| crystal | system | method | remark | isotropic Ti-47 hyperfine coupling constant of the atom with the largest spin density, charge state 0 [MHz] |
|---|---|---|---|---|
| titanium on the aluminum site near the interface of a-Al2O3 on a-InGaZnO4 | distance to interface 2 = 0.5 Å, in a-Al2O3, O coordination number 4 | hybrid DFT (HSE06) | one site in one model; this method missed its lab check | 32.6 |